La3PdZn (space group C2/m)
functional: r2SCAN
bare intraband plasma frequency ħω_p: 2.32 eV
minimum unscreened ħω_p over polarizations: 1.91 eV
lowest plasmon frequency: 11.02 eV
plasmonic FOM (−Re ε/Im ε) at 633 nm: 0.33
total solar absorptance of an opaque surface: 37 %
T_vis of a 10 nm film: 22 %